Within DFT (r2SCAN), tetragonal Br5 Cs2 Ni1 in P4/mmm is found to have a V/N of 37.3 Å^3/atom.
Within MS0, In2Al3N3P2 in R3m (on the lattice of Ga2Al3N3P2) is found to have an average DOS within approximately ±0.2 eV of the Fermi level of 0.072 states/eV per atom.
Within hybrid DFT (HSE06), monoclinic Bi1 Li2 P1 S2 Se2 in Pm (remark: doubtful: it includes the strain energy of another functional's geometry) is found to have a formation energy from the elements of -0.61 eV atom⁻¹.
Within DFT (r2SCAN), Rh4Ni in R-3m is found to have an average DOS within approximately ±0.2 eV of the Fermi level of 1.250 states/eV per atom, a spin polarisation near the Fermi level of -13.57 % and a maximum local spin moment of 0.884 Bohr magnetons.
CuNb2O6 in P42/mnm was studied in GW (G₀W₀@r2SCAN), where its calculated energy band gap equals 1.70 eV. Measurements on CuNb2O6 (phase not stated) find a band gap of 1.9 eV.
Be4FePb in F-43m was studied in PET-OMat-S (machine-learned potential), where its VRH shear modulus G equals 67.91 GPa, its isotropic Young's modulus in the Voigt–Reuss–Hill (VRH) scheme equals 174.6 GPa, its elastic stiffness constant C11 equals 251.2 GPa, its elastic stiffness constant C12 equals 78.31 GPa, its elastic stiffness constant C44 equals 57.73 GPa and its Poisson's ratio from the Hill-averaged bulk and shear moduli equals 0.286.
Within RPA@PBEsol, orthorhombic B4 Cu2 Mo1 in Immm (remark: doubtful: it includes the strain energy of another functional's geometry) is found to have a formation energy from the elements of 0.06 eV atom⁻¹.
Within hybrid DFT (HSE06), trigonal Al2 Fe9 Zn1 in P-3m1 (remark: doubtful) is found to have a V/N of 13.0 Å^3/atom.
tetragonal Ag2 Al3 Co1 Mo2 in P4mm was studied in DFT-PBEsol, where its K_0 equals 157 GPa.
NaMg2AlSe4 in I-42m was studied in DFT-PBEsol, where its unit-cell edge length a equals 6.295 Å, its c lattice constant equals 10.55 Å, its density equals 3.292 g/cm3 and its avg. NN distance r_NN equals 2.491 Å.
Within DFT-PBEsol, orthorhombic B4 Co1 Cr4 Ni1 in Pmmm is found to have a V/N of 8.6 Å^3/atom.
orthorhombic Rh2 Si2 U1 in Fmmm ((110) biaxial strain, ε = +2.25%) was studied in hybrid DFT (HSE06), where its average DOS within approximately ±0.4 eV of the Fermi level equals 0.340 states/eV per atom and its maximum local spin moment equals 2.121 Bohr magnetons. Measurements on unstrained Rh2 Si2 U1 (ThCr2Si2 type, I4/mmm) find an ordered moment of 2 μB (for U).
cubic triplatinum tetroxide in Pm-3n (-1% axial strain in the [001] direction) was studied in DFT-PBEsol, where its energy relative to the unstrained structure equals 0.849 meV per atom and its uniaxial stress σ (positive in tension) equals -2.064 GPa.
Within DD-PBE0, triclinic C6H8N10O10 in P-1 is found to have a calculated smallest direct gap of 5.085 eV.
monoclinic strontium superoxide in P2/m was studied in DFT (r2SCAN) (remark: doubtful: a missing or small moment may come from starting with too little spin, or none), where its formation energy from the elements equals -1.01 eV atom⁻¹.
Within DFT (r2SCAN), trigonal Au4 Cu1 In5 in P3m1 is found to have a V/N of 22.7 Å^3/atom.